Calculated properties

Within r2SCAN+D3(BJ)-ATM, SiGe5N8 [Cc] is found to have an E_f of -0.39 eV atom⁻¹. Mo2RhC [P63/mmc] was studied in DFT-HSE06 (remark: doubtful: it includes the strain energy of another functional's geometry), where its E_f equals -0.06 eV atom⁻¹. Within PBEsol+D3(BJ), CsSrInCl6 [P312] (remark: doubtful: it includes the strain energy of another functional's geometry) is found to have an E_f of -1.90 eV atom⁻¹. Within DFT-PBEsol, HfZr4Zn [P4/mmm] is found to have an E_f of -0.07 eV atom⁻¹. Zn3Ge5 [R-3m] was studied in DFT-HSE06 (remark: doubtful: it includes the strain energy of another functional's geometry), where its E_f equals 0.33 eV atom⁻¹. Within DFT (LDA), Ca3YLu2Ir6 [Cmmm] (remark: doubtful: it includes the strain energy of another functional's geometry) is found to have an E_f of -0.53 eV atom⁻¹. Re3S3Se2Te [Cm] was studied in HSE06+D3(BJ), where its E_f equals -0.33 eV atom⁻¹. Within optB88-vdW, HfZrTiS6 [R3] is found to have an E_f of -1.77 eV atom⁻¹. Within DFT-HSE06, Pb2Ge3C [Imm2] is found to have an E_f of 0.56 eV atom⁻¹. Hf3Zn2Ga [P4/mmm] was studied in DFT-r2SCAN, where its E_f equals -0.27 eV atom⁻¹. Within DFT-PBEsol, RbIn2BiI6 [R3] is found to have an E_f of -0.80 eV atom⁻¹. CaPdAg [Imma] was studied in PET-OMat-S (machine-learned potential), where its E_f equals -0.52 eV atom⁻¹. Within LAK, SrNiZn2 [R3m] (remark: doubtful: it includes the strain energy of another functional's geometry) is found to have an E_f of -0.18 eV atom⁻¹. Within DFT (LDA), Ba2La2O2Se3 [C2/m] is found to have an E_f of -2.64 eV atom⁻¹. Within SevenNet-0 (machine-learned potential), TiPtAu2 [Cmcm] (remark: doubtful: it relaxed to a cell whose proportions differ from the given one's by over 8%) is found to have an E_f of -0.54 eV atom⁻¹. Within DFT-HSE06, In3AlPAs3 [P3m1] (remark: doubtful: it includes the strain energy of another functional's geometry) is found to have an E_f of -0.39 eV atom⁻¹. half-Heusler LiCdSb was studied in DFT-PBEsol, where its E_f equals -0.37 eV atom⁻¹. Within r2SCAN+D3(BJ), As4Se3O4 [Amm2] (remark: doubtful: it includes the strain energy of another functional's geometry) is found to have an E_f of -0.38 eV atom⁻¹. Cd4S3Te [Pmn21] was studied in TM (remark: doubtful: it includes the strain energy of another functional's geometry), where its E_f equals -0.52 eV atom⁻¹. Within PET-OMat-S (machine-learned potential), LaEr2In3 [P4/mmm] is found to have an E_f of -0.48 eV atom⁻¹. RbRhSe2 [R-3m] was studied in revTPSS, where its E_f equals -0.69 eV atom⁻¹. Within LAK, BaAuAgGe2 [I-4m2] is found to have an E_f of -0.37 eV atom⁻¹. Within PET-MAD-S 1.6+D3(BJ) (machine-learned potential), AgCd2AlTe4 [I-42m] is found to have an E_f of -0.48 eV atom⁻¹. Within DFT-PBEsol, LaRuGa5 [P4/mmm] is found to have an E_f of -0.47 eV atom⁻¹. Ta5MoN6 [P-62m] was studied in PET-OMat-S (machine-learned potential), where its E_f equals -1.08 eV atom⁻¹. Within SevenNet-l3i5 (machine-learned potential), Hf2CAs [P63/mmc] is found to have an E_f of -1.02 eV atom⁻¹. Ba3CaN2O [P4/mmm] was studied in DFT-PBEsol, where its E_f equals -0.98 eV atom⁻¹. Ga3SeS2 [P-1] was studied in DFT (LDA), where its E_f equals -0.66 eV atom⁻¹. MgY3N [Pm-3m] was studied in MACE-MPA-0 (machine-learned potential), where its E_f equals -0.74 eV atom⁻¹. Within DFT-PBEsol, K3RbMg4Bi4 [I4mm] is found to have an E_f of -0.50 eV atom⁻¹. Y2PtCu [Amm2] was studied in r2SCAN+SOC, where its E_f equals -0.83 eV atom⁻¹. Within r2SCAN+SOC, FrLuS2 [P63/mmc] is found to have an E_f of -2.06 eV atom⁻¹.